GGA-PBEsol run on AlLa2Si (space group #26), As(Si), 1-in-8 replacement finished: substitutional energy = -1.10 eV
vdW-DF-cx run on ZnN2F2 (space group #12), Ga(Zn), 1-in-7 replacement (remark: doubtful: it includes the strain energy of another functional's geometry) finished: substitutional energy = 1.18 eV
HSE run on RuLa2N3 (space group #71), S(N) (next to 2 Ru), 1-in-15 replacement (remark: doubtful: the run may have ended in a false, metastable or unconverged electronic or spin state) finished: substitutional energy = -0.28 eV
r²SCAN run on Ti4NbC4 (space group I4/m), B substituting for C, 1 in 16 finished: substitutional energy = 1.21 eV
HSE run on lithium rubidium molybdate (space group #9), Na(Li), 1-in-4 replacement finished: substitutional energy = 0.81 eV
WC run on Ag2PtY (space group #139), In(Ag), 1-in-18 replacement (remark: doubtful: it includes the strain energy of another functional's geometry) finished: substitutional energy = 0.16 eV
HSE run on ordered Cd0.5Zn0.5S0.5Se0.5 (space group #31), As(Se), 1-in-8 replacement (remark: doubtful: it includes the strain energy of another functional's geometry) finished: substitutional energy = 2.78 eV
r²SCAN run on NiTi2 (space group #227), Pt(Ni), 1-in-8 replacement finished: substitutional energy = -1.49 eV
HSE run on TaZr3Ca4N8 (space group #166), W(Zr), 1-in-6 replacement finished: substitutional energy = 4.16 eV
rMS-RPBEl run on ordered Hf1.5Zr1.5CN2 (space group #156), P(C) (next to 6 Zr), 1-in-6 replacement (remark: doubtful: it includes the strain energy of another functional's geometry) finished: substitutional energy = 1.17 eV
PET-MAD-S 1.6 (machine-learned potential) run on Cu3NiMg2 (space group #166), Zn(Mg), 1-in-8 replacement finished: substitutional energy = 0.35 eV
MACE-MPA-0+D3(BJ) (machine-learned potential) run on zinc-blende mercury(II) telluride, Se(Hg), 1-in-16 replacement finished: substitutional energy = 1.09 eV